First-principles data

PBEsol run on Zn2Co3Nb2 [R-3m, No. 166], spins ferromagnetic finished: calculated band gap Eg = 0.0 eV
HSE06 run on ordered Hf0.8Zr0.2Se2, sheet finished: calculated band gap Eg = 1.4 eV
PBEsol run on SnZn2Ni4Fe [P4/mmm, No. 123] (remark: not the ground state) finished: calculated band gap Eg = 0.0 eV
HSE06 run on Sr4As2ClBr [Cmmm, No. 65], P2/m order with 62% unlike pairs finished: calculated band gap Eg = 0.6 eV
PBEsol+DMFT run on Nb3Se2 [I4/mmm, No. 139], +1% biaxial strain in the (001) plane finished: calculated band gap Eg = 0.0 eV
PBEsol+DMFT run on Al3Ru6Y2B [P-6m2, No. 187] finished: calculated band gap Eg = 0.0 eV
AM05 run on Ga2In2BAs5 [Cm, No. 8], -2% uniaxial strain along [100] finished: calculated band gap Eg = 0.3 eV
HSE06 run on AlAgSe2 [Ama2, No. 40] finished: calculated band gap Eg = 0.6 eV [experiment: AlAgSe2 (chalcopyrite, I-42d): band gap 2.55 eV]
PBEsol run on Pt3SiGe4 [Pm] finished: calculated band gap Eg = 0.0 eV
optB88-vdW run on Rh2MnGe4 [P4/mmm, No. 123] finished: calculated band gap Eg = 0.0 eV
HISS run on BaAg2AlS4 [I-42m] finished: calculated band gap Eg = 0.0 eV
PBEsol run on BeZnSeTe [P3m1, No. 156] finished: calculated band gap Eg = 1.1 eV
BLYP run on AlIrF6 [R-3, No. 148] finished: calculated band gap Eg = 1.9 eV
HSE06 run on orthorhombic CaTiO3 [Pnma] finished: calculated band gap Eg = 4.0 eV [experiment: band gap 3.5 eV (perovskite, approximate)]
r2SCAN+SOC run on ZrHf5C2P2 [Amm2, No. 38], +3% biaxial strain in the (100) plane finished: calculated band gap Eg = 0.0 eV
r²SCAN run on Li2Au [I41/amd, No. 141] finished: calculated band gap Eg = 0.0 eV
rev-vdW-DF2 run on Al8Pt2Rh3Ir3 [Fmm2, No. 42], Fmm2 order with 71% unlike pairs finished: calculated band gap Eg = 0.0 eV
GLLB-SC run on GeF2 [P4/nmm, No. 129] finished: calculated band gap Eg = 5.9 eV
r²SCAN run on rock-salt ZnO [Fm-3m], +1.5% uniaxial strain along [001] finished: calculated band gap Eg = 1.5 eV [experiment: unstrained ZnO (P63mc): band gap 3.2 eV (300 K)]
DD-r2SCANH run on Cs2SI2Br4 [I4/mmm, No. 139] finished: calculated band gap Eg = 2.5 eV
PBEsol run on TiScN [P-6m2, No. 187], at 10 GPa finished: calculated band gap Eg = 0.0 eV
r²SCAN run on kesterite SnZnCu2S4, -3.6% uniaxial strain along [110] finished: calculated band gap Eg = 0.5 eV
LDA run on Zn3Au5PdMg3 [Imm2, No. 44], +1% uniaxial strain along [100] finished: calculated band gap Eg = 0.0 eV
HSE12 run on ordered Si0.75Ge0.25C [Cm, No. 8], Cm order with 33% unlike pairs finished: calculated band gap Eg = 3.4 eV
r²SCAN run on CuRhLu2Ge4 [Amm2, No. 38], -3% uniaxial strain along [010], other dimensions held finished: calculated band gap Eg = 0.0 eV
PBEsol+DMFT run on PdCo3 [Pmmn, No. 59] finished: calculated band gap Eg = 0.0 eV
HSE06 run on AgZr2Hf [P4/mmm, No. 123] finished: calculated band gap Eg = 0.0 eV
HSE06 run on CuNb3 [Pm-3n, No. 223], on the lattice of Nb3Au finished: calculated band gap Eg = 0.0 eV
HSE06 run on NbPt2Al3 [P4/mmm] finished: calculated band gap Eg = 0.0 eV
HSE06 run on Pt2Ti2SiGe [P21/m, No. 11], at 8 GPa finished: calculated band gap Eg = 0.0 eV
mTASK run on CdLiCsF6 [P-31c, No. 163] finished: calculated band gap Eg = 0.0 eV
GW (G0W0 from HSE06) run on Ca2MnBr6 [R-3] finished: calculated band gap Eg = 6.2 eV